{"compound": "Cs₂HfB₂O₆", "space_group": "R-3m, no. 166", "method": "r2SCAN+rVV10", "remark": "without LO-TO splitting", "highest phonon wavenumber at q = 0 (without LO–TO splitting) [cm⁻¹]": 1201}
{"compound": "Ca3Zn3Te2O12", "space_group": "Ia-3d", "method": "DFT-r2SCAN", "remark": "without LO-TO splitting", "highest phonon wavenumber at q = 0 (without LO–TO splitting) [cm⁻¹]": 756}
{"compound": "InScF₆", "space_group": "R-3, no. 148", "method": "DFT-r2SCAN", "remark": "without LO-TO splitting", "highest phonon wavenumber at q = 0 (without LO–TO splitting) [cm⁻¹]": 619}
{"compound": "TaMgSrN₃", "space_group": "Cc, no. 9", "method": "DFT-r2SCAN", "remark": "without LO-TO splitting", "highest phonon wavenumber at q = 0 (without LO–TO splitting) [cm⁻¹]": 878}
{"compound": "Pb₂Ta₂O₇ (lead pyrotantalate)", "space_group": "Cmc2₁, no. 36", "method": "DFT-HSE06", "remark": "without LO-TO splitting", "highest phonon wavenumber at q = 0 (without LO–TO splitting) [cm⁻¹]": 870}
{"compound": "MgIn₂Se₄ (magnesium indium selenide)", "space_group": "R-3m, no. 166", "method": "DFT-r2SCAN", "remark": "without LO-TO splitting", "highest phonon wavenumber at q = 0 (without LO–TO splitting) [cm⁻¹]": 270}
{"compound": "MgBaH₂F₂", "space_group": "Cmc2₁, no. 36", "method": "r2SCAN+rVV10", "remark": "without LO-TO splitting", "highest phonon wavenumber at q = 0 (without LO–TO splitting) [cm⁻¹]": 1289}
{"compound": "β-sodium metagallate", "method": "DFT-r2SCAN", "remark": "without LO-TO splitting", "highest phonon wavenumber at q = 0 (without LO–TO splitting) [cm⁻¹]": 755}
{"compound": "NbNaO₂", "space_group": "P6₃/mmc, no. 194", "method": "DFT-r2SCAN", "remark": "without LO-TO splitting", "highest phonon wavenumber at q = 0 (without LO–TO splitting) [cm⁻¹]": 698}
{"compound": "Na4Al3Si3O12Cl", "space_group": "P-43n", "method": "r2SCAN+rVV10", "remark": "without LO-TO splitting", "highest phonon wavenumber at q = 0 (without LO–TO splitting) [cm⁻¹]": 1080}
{"compound": "Ti₂CeO₆", "space_group": "P-31m, no. 162", "method": "DFT-r2SCAN", "remark": "without LO-TO splitting", "highest phonon wavenumber at q = 0 (without LO–TO splitting) [cm⁻¹]": 709}
{"compound": "NaHoTi2O6", "space_group": "Pm", "method": "DFT-r2SCAN", "remark": "without LO-TO splitting", "highest phonon wavenumber at q = 0 (without LO–TO splitting) [cm⁻¹]": 815}